When PbFCl-type SrIF is calculated with an estimate of Eu²⁺'s light (r2SCAN+U ΔSCF and a learned potential's force constants, scaled to measurement), the estimated energy of Eu²⁺'s 5d-4f emission is 2.86 eV.
When CaBeF4 [I41/a] is calculated with an estimate of Eu²⁺'s light (r2SCAN+U ΔSCF and a learned potential's force constants, scaled to measurement), the estimated energy of Eu²⁺'s 5d-4f emission is 3.19 eV.
When Lu2BaF8 [C2/m, monoclinic] is calculated with an estimate of Eu²⁺'s light (r2SCAN+U ΔSCF and a learned potential's force constants, scaled to measurement), the estimated energy of Eu²⁺'s 5d-4f emission is 3.67 eV.
When Sr2Ba3F10 [R-3m, rhombohedral] (site: Ba) is calculated with an estimate of Eu²⁺'s light (r2SCAN+U ΔSCF and a learned potential's force constants, scaled to measurement), the estimated energy of Eu²⁺'s 5d-4f emission is 2.83 eV.